Crystal	Theory	Energy from the start [eV]
AlN: AlN with 1 C, 2 Sc and 1 H added, and 2 Al and 1 N removed, in charge state +1, structure ddd6d4	PBEsol	-0.02
Si: the Si(001) surface with 1 P and 1 H added, and 3 Si removed, structure 68e887	PBEsol	-0.40
Al2O3: the α-Al2O3(0001) surface with 2 Al and 2 F added, and 1 O removed, structure 4576d5	DFT-r2SCAN	-0.17
HfO2: polar orthorhombic HfO2 with 2 La and 2 H added, and 2 Hf and 1 O removed, in charge state −2, structure fe9f68	PBEsol	0.24
Ge: germanium with 1 O, 2 P and 1 H added, and 2 Ge removed, in charge state +1, structure 469e57	PBEsol	0.68
SiO2: α-quartz with 1 Al and 1 H added, and 2 O and 1 Si removed, in charge state +2, structure 5cc3d0	PBEsol	-1.00
GaN: the GaN(10−10) surface with 1 Mg and 1 O added, structure c5ce11	PBEsol	0.14
MoS2: monolayer MoS2 with 1 Ni and 3 O added, structure 9b63f1	DFT-r2SCAN	-4.74
TiN: the TiN(001) surface with 1 O and 2 H added, and 1 Ti removed, structure 0036f4	PBEsol	-1.03
SiC: 4H-SiC with 3 C and 1 H added, and 1 Si removed, in charge state +1, structure a2a257	PBEsol	-9.79
ZrO2: monoclinic ZrO2 with 1 H added, in charge state +1, structure a56bd7	PBEsol	-0.62
Cu: the Cu(111) surface with 2 Cu and 1 Si added, structure d3d9a1	PBEsol	-0.24
MgO: MgO with 1 C, 1 O and 3 H added, and 1 Mg removed, in charge state +1, structure d65815	PBEsol	0.27